Relaxed structures from a DFT study of atomic N adsorbed on bare diamond(100), with symmetric dimers (2×1)

They can include metastable forms and reference structures, such as a clean host or a free molecule. Learned potentials proposed many of the starting structures, and made any amorphous part.

A slab (C128H16N, net moment 1 μB), relaxed in r2SCAN+rVV10 with the first 64 atoms held:
145
Lattice="10.0616 0 0 0 10.0616 0 0 0 24" pbc="T T F"
H 0.001 0.067 5
H 2.516 0.067 5
H 5.032 0.066 5
H 7.547 0.067 5
H 0.001 2.549 5.038
H 2.516 2.549 5.038
H 5.032 2.549 5.038
H 7.547 2.549 5.038
H 0 5.096 5.001
H 2.516 5.096 5.001
H 5.031 5.096 5.001
H 7.546 5.096 5.001
H 0 7.579 5.038
H 2.516 7.579 5.038
H 5.031 7.579 5.038
H 7.546 7.579 5.038
C 0.001 0.481 6.013
C 2.516 0.481 6.013
C 5.032 0.481 6.013
C 7.547 0.481 6.013
C 0.001 2.103 6.038
C 2.516 2.103 6.038
C 5.032 2.103 6.038
C 7.547 2.103 6.038
C 0.001 5.511 6.014
C 2.516 5.511 6.014
C 5.031 5.511 6.014
C 7.547 5.511 6.014
C 0 7.133 6.038
C 2.516 7.133 6.038
C 5.031 7.133 6.038
C 7.547 7.133 6.038
C 1.258 0.115 6.818
C 3.774 0.115 6.818
C 6.289 0.115 6.818
C 8.805 0.115 6.818
C 1.258 5.146 6.818
C 3.774 5.146 6.818
C 6.289 5.146 6.818
C 8.804 5.146 6.818
C 1.258 2.451 6.853
C 3.774 2.451 6.853
C 6.289 2.451 6.853
C 8.805 2.451 6.853
C 1.258 7.481 6.852
C 3.774 7.481 6.853
C 6.289 7.481 6.853
C 8.804 7.481 6.853
C 1.258 3.819 7.641
C 3.774 3.819 7.641
C 6.289 3.819 7.641
C 8.804 3.819 7.641
C 1.258 8.85 7.641
C 3.774 8.85 7.641
C 6.289 8.85 7.641
C 8.804 8.85 7.641
C 1.258 1.255 7.83
C 3.774 1.255 7.829
C 6.289 1.255 7.83
C 8.805 1.255 7.829
C 1.258 6.286 7.829
C 3.774 6.286 7.83
C 6.289 6.286 7.83
C 8.804 6.286 7.83
C 0.001 3.82 8.565
C 2.516 3.82 8.565
C 5.031 3.82 8.565
C 7.547 3.82 8.565
C -0.001 8.85 8.567
C 2.516 8.851 8.565
C 5.032 8.851 8.568
C 7.547 8.85 8.566
C 0.001 1.258 8.68
C 2.516 1.258 8.681
C 5.031 1.258 8.68
C 7.547 1.258 8.68
C 0 6.289 8.682
C 2.516 6.288 8.68
C 5.032 6.289 8.683
C 7.547 6.29 8.682
C 0.001 2.564 9.44
C 2.516 2.564 9.44
C 5.031 2.564 9.44
C 7.547 2.564 9.44
C 2.516 7.595 9.439
C 5.034 7.594 9.445
C 7.547 7.594 9.444
C 10.059 7.594 9.445
C 0.001 0.014 9.596
C 2.516 0.014 9.597
C 5.031 0.014 9.596
C 7.547 0.014 9.596
C 0.001 5.044 9.596
C 2.516 5.044 9.597
C 5.03 5.044 9.596
C 7.547 5.044 9.596
C 1.258 2.566 10.278
C 3.774 2.566 10.278
C 6.289 2.566 10.277
C 8.805 2.566 10.277
C 1.259 7.596 10.277
C 3.773 7.597 10.277
C 6.297 7.596 10.29
C 8.796 7.596 10.29
C 1.259 0.014 10.537
C 3.773 0.014 10.537
C 6.287 0.015 10.534
C 8.806 0.015 10.534
C 1.259 5.044 10.537
C 3.773 5.044 10.537
C 6.288 5.043 10.535
C 8.806 5.043 10.534
C 1.259 1.374 11.325
C 3.773 1.374 11.325
C 6.288 1.374 11.324
C 8.805 1.374 11.324
C 1.259 3.711 11.349
C 3.773 3.711 11.35
C 6.288 3.711 11.349
C 8.805 3.711 11.349
C 1.26 6.404 11.324
C 3.772 6.404 11.324
C 6.283 6.405 11.319
C 8.81 6.405 11.319
C 1.26 8.742 11.348
C 3.772 8.742 11.349
C 6.283 8.742 11.343
C 8.81 8.742 11.343
C 0.001 1.838 12.013
C 2.516 1.838 12.013
C 5.031 1.838 12.013
C 7.547 1.838 12.012
C 0.001 3.235 12.028
C 2.516 3.235 12.029
C 5.031 3.236 12.029
C 7.547 3.235 12.028
C 0.003 6.868 12.009
C 2.516 6.869 12.013
C 5.029 6.868 12.009
C 0.003 8.267 12.025
C 2.516 8.266 12.029
C 5.029 8.267 12.025
C 7.547 6.811 12.072
C 7.547 8.324 12.088
N 7.547 7.556 13.321

A slab (C128H16N, net moment 3 μB), relaxed in r2SCAN+rVV10 with the first 64 atoms held:
145
Lattice="10.0616 0 0 0 10.0616 0 0 0 24" pbc="T T F"
H 0.001 0.067 5
H 2.516 0.067 5
H 5.032 0.066 5
H 7.547 0.067 5
H 0.001 2.549 5.038
H 2.516 2.549 5.038
H 5.032 2.549 5.038
H 7.547 2.549 5.038
H 0 5.096 5.001
H 2.516 5.096 5.001
H 5.031 5.096 5.001
H 7.546 5.096 5.001
H 0 7.579 5.038
H 2.516 7.579 5.038
H 5.031 7.579 5.038
H 7.546 7.579 5.038
C 0.001 0.481 6.013
C 2.516 0.481 6.013
C 5.032 0.481 6.013
C 7.547 0.481 6.013
C 0.001 2.103 6.038
C 2.516 2.103 6.038
C 5.032 2.103 6.038
C 7.547 2.103 6.038
C 0.001 5.511 6.014
C 2.516 5.511 6.014
C 5.031 5.511 6.014
C 7.547 5.511 6.014
C 0 7.133 6.038
C 2.516 7.133 6.038
C 5.031 7.133 6.038
C 7.547 7.133 6.038
C 1.258 0.115 6.818
C 3.774 0.115 6.818
C 6.289 0.115 6.818
C 8.805 0.115 6.818
C 1.258 5.146 6.818
C 3.774 5.146 6.818
C 6.289 5.146 6.818
C 8.804 5.146 6.818
C 1.258 2.451 6.853
C 3.774 2.451 6.853
C 6.289 2.451 6.853
C 8.805 2.451 6.853
C 1.258 7.481 6.852
C 3.774 7.481 6.853
C 6.289 7.481 6.853
C 8.804 7.481 6.853
C 1.258 3.819 7.641
C 3.774 3.819 7.641
C 6.289 3.819 7.641
C 8.804 3.819 7.641
C 1.258 8.85 7.641
C 3.774 8.85 7.641
C 6.289 8.85 7.641
C 8.804 8.85 7.641
C 1.258 1.255 7.83
C 3.774 1.255 7.829
C 6.289 1.255 7.83
C 8.805 1.255 7.829
C 1.258 6.286 7.829
C 3.774 6.286 7.83
C 6.289 6.286 7.83
C 8.804 6.286 7.83
C 0.001 3.82 8.563
C 2.519 3.819 8.569
C 5.031 3.821 8.564
C 7.544 3.819 8.569
C 5.032 8.85 8.566
C 7.547 8.85 8.565
C -0.001 8.85 8.567
C 2.515 8.851 8.564
C 0.001 1.257 8.679
C 2.518 1.258 8.684
C 5.031 1.258 8.68
C 7.545 1.258 8.684
C 0 6.289 8.682
C 2.515 6.289 8.679
C 5.032 6.29 8.681
C 7.547 6.29 8.681
C 0.001 2.563 9.435
C 5.031 2.564 9.44
C 2.515 7.594 9.438
C 5.034 7.594 9.444
C 7.547 7.594 9.443
C 10.059 7.593 9.445
C 2.521 2.562 9.452
C 7.541 2.562 9.452
C 0.001 0.014 9.595
C 2.516 0.012 9.595
C 5.031 0.011 9.592
C 7.547 0.012 9.594
C 0.001 5.043 9.595
C 2.516 5.045 9.595
C 5.03 5.046 9.592
C 7.546 5.045 9.594
C 1.256 2.565 10.276
C 3.794 2.565 10.294
C 6.269 2.565 10.294
C 8.807 2.565 10.276
C 1.259 7.596 10.277
C 3.772 7.596 10.276
C 6.298 7.596 10.289
C 8.796 7.596 10.29
C 1.259 0.013 10.537
C 3.773 0.01 10.531
C 6.288 0.011 10.528
C 8.805 0.014 10.534
C 1.259 5.043 10.536
C 3.772 5.048 10.53
C 6.288 5.048 10.528
C 8.805 5.043 10.534
C 1.26 1.375 11.322
C 3.788 1.359 11.328
C 6.274 1.359 11.328
C 8.804 1.375 11.322
C 1.26 3.709 11.346
C 8.804 3.709 11.345
C 1.26 6.403 11.324
C 3.772 6.405 11.32
C 6.283 6.406 11.316
C 8.81 6.404 11.319
C 1.26 8.742 11.349
C 3.772 8.741 11.346
C 6.283 8.741 11.34
C 8.81 8.742 11.343
C 3.788 3.728 11.354
C 6.274 3.728 11.354
C 0.001 1.837 12.015
C 2.524 1.845 12
C 7.539 1.845 11.999
C 0.001 3.235 12.03
C 2.523 3.229 12.014
C 7.539 3.228 12.013
C 0.003 6.867 12.01
C 2.516 6.868 12.013
C 5.029 6.868 12.006
C 0.003 8.267 12.026
C 2.516 8.266 12.029
C 5.029 8.266 12.023
C 5.031 1.748 12.064
C 5.031 3.329 12.08
C 7.546 6.811 12.071
C 7.546 8.324 12.086
N 7.545 7.556 13.319
